Compound & Space group & System & Method & Result \\
\hline
Cu2Te & Cmcm & +2% biaxial strain in the (010) plane & r2SCAN+D3(BJ) & longest Te bond length in the first coordination shell 2.546 angstrom; lattice strain perpendicular to the (010) planes -2.088 % \\
Rb2CuAgHfTe4 & C222 & - & hybrid DFT (HSE06) & longest Te bond length in the first coordination shell 2.846 angstrom \\
Cd$_{2}$Se$_{3}$Sn$_{2}$Te & C2/m & under an applied pressure of 1.5 GPa & DFT (r2SCAN) & longest Te bond length in the first coordination shell 3.075 angstrom; dilatation ΔV/V -2.527 % \\
Mg$_{6}$Pb$_{2}$SSe$_{4}$Te$_{3}$ & Fmm2 & under biaxial strain of -3% in the (001) plane & hybrid DFT (HSE06) & longest Te bond length in the first coordination shell 3.051 angstrom; lattice strain perpendicular to the (001) planes 3.825 % \\
Mg3YTe4 & Cmmm & +2% biaxial strain in the (001) plane & DFT (r2SCAN) & longest Te bond length in the first coordination shell 3.132 angstrom; lattice strain perpendicular to the (001) planes -1.266 % \\
AgMnTe$_{2}$Tl & F222 & under an applied pressure of 1.5 GPa & hybrid DFT (HSE06) & longest Te bond length in the first coordination shell 2.810 angstrom; dilatation ΔV/V -4.921 % \\
HgPb$_{3}$Se$_{2}$Te$_{2}$ & Cmmm & under biaxial strain of +2.4% in the (010) plane & DFT (r2SCAN) & longest Te bond length in the first coordination shell 3.289 angstrom; lattice strain perpendicular to the (010) planes -1.251 % \\
CTe2 & Pbcn & -2.4% biaxial strain in the (001) plane & HSE06+D3 & longest Te bond length in the first coordination shell 1.896 angstrom \\
CdHg$_{4}$SSe$_{3}$Te & C222$_{1}$ & under biaxial strain of +2% in the (010) plane & DFT (r2SCAN) & longest Te bond length in the first coordination shell 2.818 angstrom; lattice strain perpendicular to the (010) planes -3.146 % \\
Au$_{2}$Co$_{2}$O$_{6}$Te & C2/m & under biaxial strain of +1.5% in the (010) plane & DFT (r2SCAN) & longest Te bond length in the first coordination shell 1.986 angstrom; lattice strain perpendicular to the (010) planes -1.090 % \\
Hf$_{3}$Se$_{4}$Te$_{2}$ & C2/m & under an applied pressure of 0.5 GPa & r2SCAN+D3(BJ) & longest Te bond length in the first coordination shell 2.872 angstrom; dilatation ΔV/V -1.825 % \\
Ag$_{3}$Se$_{4}$Te & Cmmm & [001] axis strained uniaxially by +0.5% & DFT (r2SCAN) & longest Te bond length in the first coordination shell 2.807 angstrom \\